Calculated properties

r²SCAN run on ScCo2Ga (Fm-3m) finished: Sc 3d partial density of states at the Fermi level per eV per Sc atom = 0.31, Co 3d partial density of states at the Fermi level per eV per Co atom = 0.47, Ga 4s partial density of states at the Fermi level per eV per Ga atom = 0.019, Ga 4p partial density of states at the Fermi level per eV per Ga atom = 0.26
r²SCAN+rVV10 run on monoclinic CdAsCl (P21/m) finished: me* = 0.25 m0